Computed values

Task: estimate the r2SCAN meta-GGA result for Cu4Zn2Al (I4/mmm, No. 139).
Answer: energy of formation 0.0 eV per atom

Q: What does TM give for NbTiCN (R3m, No. 160)?
A: The volume is 10 Å³ per atom.

Q: What does PET-MAD-S 1.6 (machine-learned potential) give for Cd3SeTe2 (P-4m2, No. 115)?
A: The mean lattice thermal conductivity at 300 K is 4.025 W/(m K), the lattice thermal conductivity across the c axis at 300 K is 4.084 W/(m K), the lattice thermal conductivity along the c axis at 300 K is 3.909 W/(m K) and the mean lattice thermal conductivity at 300 K with a single isotope of each element is 4.085 W/(m K).

Task: estimate the PET-MAD-S 1.6 (machine-learned potential) result for CuTaAl6 (P4/mmm, No. 123).
Answer: bulk modulus 116 GPa

Task: estimate the DFT (PBEsol) result for Mg2Nb2Zr (I4/mmm, No. 139) (remark: without LO-TO splitting).
Answer: top optical phonon 247 cm⁻¹

Q: What does MS2 give for ordered Ge3Mo0.5W0.5Co2 (I4/mmm, No. 139)?
A: The density of states within about 0.4 eV of the Fermi level is 0.748 states/eV per atom.

Task: estimate the r2SCAN meta-GGA result for Sr2P2O7 (C2/m) (+2.25% shear strain between [001] and [010]).
Answer: static permittivity 8
In experiments on unstrained Sr2P2O7 (α, Pnma), the static permittivity is 7.1 (ceramic, microwave frequency).

Q: What does HSE06+D3(BJ) give for P2S3 (Pnma, No. 62)?
A: The energy of formation is -0.1 eV per atom.
Experimentally, P2S3 (phase not stated) has a formation enthalpy of -19.2 kcal/mol (298 K).